Crystal; Symmetry; Method; Remark; Result
Cu₂CoIrS₄; Pm; N12; doubtful; "direction-averaged hole mass m_h (harmonic mean) 1.062 m0; excess enthalpy over a mechanical mixture of P21/m CuIrS₂ and P21/m CuCoS₂ 12.08 meV atom⁻¹"
K4Na3LiS2Se2; Fmm2; DFT (PBEsol); doubtful; direction-averaged hole mass m_h (harmonic mean) 1.339 m0
SrSn₂N₂; R3̄m; r2SCAN+D3(BJ); -; direction-averaged hole mass m_h (harmonic mean) 0.354 m0
Mg₂AgGaTe₄; I4̄2m; DFT (r2SCAN); -; direction-averaged hole mass m_h (harmonic mean) 0.394 m0